Computed values

At the harmonic transition-state theory on rev-vdW-DF2 level, the reaction Mo((CH3)3CN)2(N(CH3)2)2* → Mo((CH3)3CN)2(N(CH3)2)* + N(CH3)2* on Mo(110) precovered with 4.6 O per nm² (1.75 nm² cell) (remark: this method missed its lab check on clean surfaces' barriers; may be too fast, as any rise to the separated fragments isn't counted) shows a log10 of the forward rate constant in s⁻¹ (200 °C) of 7.1, a log10 of the forward rate constant in s⁻¹ (300 °C) of 8.2, a log10 of the forward rate constant in s⁻¹ (400 °C) of 8.9 and a log10 of the reaction probability per collision from the gas (300 °C, if the layer doesn't block it) of 0.0.
According to harmonic transition-state theory on optB88-vdW//rev-vdW-DF2, the reaction RuO3(OH)* + H* → RuO3* + H2O* on Ru(10-11) (remark: the same calculation in rev-vdW-DF2 missed its lab check on barriers; a bond is so stretched that an adsorbate may be little more than its pieces; the saddle is only one stage's, and another may be higher; the barrier may be far too high, as the path may not begin at the reactant's lowest pose; the path may not begin at the reactant's pose; DFT didn't follow the whole path) has a log10 of the forward rate constant in s⁻¹ (200 °C, per site at unit coverages) of 1.5, a log10 of the forward rate constant in s⁻¹ (300 °C, per site at unit coverages) of 3.6 and a log10 of the forward rate constant in s⁻¹ (400 °C, per site at unit coverages) of 5.0.